| Formula | Space group | Method | Remark | Energy relative to the composition-weighted average of K₂SBr₃I₃ and Cs₂SBr₃I₃ in their R3m forms [meV/atom] |
|---|---|---|---|---|
| rhombohedral CsKSBr₃I₃ | R3m | DFT (PBEsol) | doubtful: the cell and its end members may not have kept one structure | 2.013 |